Simulation summary

With phonons alone in PBEsol, at 300 K, we obtain for the Li-Zn-Ga compound Li2ZnGa (F-43m, No. 216) an electron MFP at room temperature of 15.8 nm.

With phonons alone in PBEsol, at 300 K, we obtain for the cesium palladium mercury sulfide CsPd3HgS2 (R-3m, No. 166) an electron MFP at room temperature of 27.1 nm.

Calculations on the Ca-Sn compound CaSn3 (Pm-3m, No. 221) with phonons alone in PBEsol, at 300 K yield an electron MFP at room temperature of 12.8 nm.

With phonons alone in PBEsol, at 300 K, we obtain for the Tc-Ir compound TcIr3 (P6_3/mmc, No. 194) an electron MFP at room temperature of 5.6 nm.

With phonons alone in PBEsol, at 300 K, we obtain for the lithium thorium antimonide LiThSb (I4/mmm, No. 139) an electron MFP at room temperature of 7.2 nm.

With phonons alone in PBEsol, at 300 K, we obtain for the calcium nitride Ca2N (P-3m1, No. 164) an electron MFP at room temperature of 33.4 nm.

With phonons alone in PBEsol, at 300 K, we obtain for the Ca-Zn-Al compound CaZn2Al2 (I4/mmm, No. 139) an electron MFP at room temperature of 14.7 nm.

Calculations on the platinum telluride PtTe (R-3m, No. 166) with phonons alone in PBEsol, at 300 K yield an electron MFP at room temperature of 5.7 nm.

With phonons alone in PBEsol, at 300 K, we obtain for Li3Au (Fm-3m) an electron MFP at room temperature of 6.1 nm.

Calculations on the Th-Pb compound ThPb3 (Pm-3m, No. 221) with phonons alone in r2SCAN, at 300 K yield an electron MFP at room temperature of 4.1 nm.

With phonons alone in PBEsol, at 300 K, we obtain for YThS2 (P4/mmm) an electron MFP at room temperature of 9.2 nm.

With phonons alone in PBEsol, at 300 K, we obtain for Ba2Bi3 (Immm) an electron MFP at room temperature of 3.8 nm.

With phonons alone in PBEsol, at 300 K, we obtain for Heusler Cu2HfAl an electron MFP at room temperature of 8.8 nm.

Calculations on the strontium thorium gold germanide SrThAu2Ge2 (P-3m1, No. 164) with phonons alone in PBEsol, at 300 K yield an electron MFP at room temperature of 14.2 nm.

With phonons alone in PBEsol, at 300 K, we obtain for the rhodium antimonide Rh3Sb (Pm-3m, No. 221) an electron MFP at room temperature of 9.1 nm.

With phonons alone in PBEsol, at 300 K, we obtain for the strontium lanthanum oxide SrLaO2 (P4/nmm, No. 129) an electron MFP at room temperature of 8.7 nm.

With phonons alone in PBEsol, at 300 K, we obtain for V2CP MAX phase an electron MFP at room temperature of 6.8 nm.

With phonons alone in PBEsol, at 300 K, we obtain for B19 MgCd an electron MFP at room temperature of 20.1 nm.

Calculations on NaCl-type ScSe with phonons alone in r2SCAN, at 300 K yield an electron MFP at room temperature of 1.7 nm.

Calculations on the lanthanum cadmium hydride La2CdH2 (I4/mmm, No. 139) with phonons alone in PBEsol, at 300 K yield an electron MFP at room temperature of 4.0 nm.

Calculations on SrLaOs2N4 (P4/mmm) with phonons alone in PBEsol, at 300 K yield an electron MFP at room temperature of 13.8 nm.

With phonons alone in PBEsol, at 300 K, we obtain for the zirconium beryllium boride ZrBeB (P6_3/mmc, No. 194) an electron MFP at room temperature of 7.3 nm.

With phonons alone in PBEsol, at 300 K, we obtain for ThCr2Si2-type ScCo2Si2 an electron MFP at room temperature of 9.2 nm.

Calculations on Ti2Ir2AlB2 (Cmmm) with phonons alone in PBEsol, at 300 K yield an electron MFP at room temperature of 16.9 nm.